Simulation summary

At the HSE06 hybrid DFT level, lithium monoboride (LiB) (space group P63/mmc) (remark: without LO-TO splitting) shows a highest zone-center phonon frequency of 1403 cm⁻¹.

At the DFT-LDA level, magnesium hexafluorotitanate (MgTiF6) (space group Fm-3m) (remark: without LO-TO splitting) shows a highest zone-center phonon frequency of 705 cm⁻¹.

According to GGA-PBEsol, spinel nickel germanate ((001) in-plane biaxial strain of -2%) (remark: without LO-TO splitting) has a highest zone-center phonon frequency of 694 cm⁻¹.

According to PET-MAD-S 1.6+D3(BJ) (machine-learned potential), KZn2AlS4 (space group I-42m) (remark: without LO-TO splitting) has a highest zone-center phonon frequency of 463 cm⁻¹.